Computed values

Task: estimate the r2SCAN+rVV10 result for polar orthorhombic (Pca21) ZrO2 with Ca on 6.25% of the cation sites and Mo on 6.25% of the cation sites (stress-free, one quasi-random Zr28Ca2Mo2O64 cell, uniform polarization reversal with oxygen crossing the cation planes, through Pbcm).
Answer: average volume per cation in the transition-state structure 33.21 Å³ and calculated E_gap (at the transition state) 2.2 eV

Task: estimate the r2SCAN+rVV10 result for Sc-substituted Pbca Hf0.25Zr0.75O2 (antipolar orthorhombic), Sc/(all cations) = 12.5%, compensating O vacancy site fraction = 3.12% (stress-free, Zr21Hf7Sc4O62 SQS supercell, one configuration).
Answer: cell volume normalised by the number of cation sites 33.45 Å³